Calculated properties

Crystal; System; Functional; Remark; Quadrupole coupling C_Q of ¹⁷O [MHz]
amorphous InGaZnO₄; "O atom (bonded to 1 In and 2 Ga; 2.30 Å from the defect) at an O vacancy holding two H (charge 0; as two H on metals; the missing O was bonded to 3 In and 1 Ga; nearest metals Ga at 1.7 Å, In at 2.1 Å, In at 2.3 Å, In at 2.6 Å and Zn at 3.4 Å)"; HSE06 on r²SCAN geometries; "such values missed their lab check; a learned potential made the glass"; 6.49